Calculated properties

With r2SCAN+rVV10, we obtain for a short-circuited Ru(0001)/Hf₀.₅Zr₀.₅O₂(111)/Ru(0001) capacitor with a polar Pca2_1 film (6 cation planes thick, ordered alloy, hcp Ru strained to fit the film, abrupt single-domain model, polarization counted from cubic fluorite, with Sc in place of all the outermost cations and 1/2 O removed for each outermost cation at its top interface, polarized toward the top interface, planes counted from the interface that the polarization points away from) (remark: not checked against measurements) an average Bader charge of the cations in cation plane 1 of 2.57 e, an average Bader charge of the cations in cation plane 2 of 2.67 e, an average Bader charge of the cations in cation plane 3 of 2.67 e, an average Bader charge of the cations in cation plane 4 of 2.67 e, an average Bader charge of the cations in cation plane 5 of 2.67 e and an average Bader charge of the cations in cation plane 6 of 2.00 e.